| compound | case | theory | remark | migration barrier of the Si vacancy (along [001]) [eV] |
|---|---|---|---|---|
| Si self-diffusion along the Σ5 (310)[001] symmetric tilt grain boundary in diamond-cubic Si | net charge 0 e | DD-PBE0 | not checked against measurements; not relaxed in its magnetic state; a lower path may exist | 1.74 |